Calculated properties

MgZnSe2 (P-4m2), interstitial Mo, an ordered alloy
functional: r2SCAN+rVV10
Bader charge of the Mo atom (defect charge +3): 1.14 e
Bader charge of the Mo atom (defect charge +2): 0.86 e
Bader charge of the Mo atom (defect charge +1): 0.63 e
Bader charge of the Mo atom (defect charge 0): 0.33 e
Bader charge of the Mo atom (defect charge -1): 0.37 e